regular oxygen atom near the interface of HfO2 on silicon(001), 0.0 Å into the Si from interface 1, the upper (001) face of Si against HfO2, total charge +1, reaction: H in a bond of the channel → H on the interface's O | HSE06 + transition-state theory with a kT/h prefactor (remark: one path at one site in one model; an end point may not be fully relaxed; the path dips below its start; not checked against measurements) | log10(kf/s⁻¹) with zero-point energy correction at 125 °C -7.4 | log10(kf/s⁻¹) with zero-point energy correction at 400 °C 1.1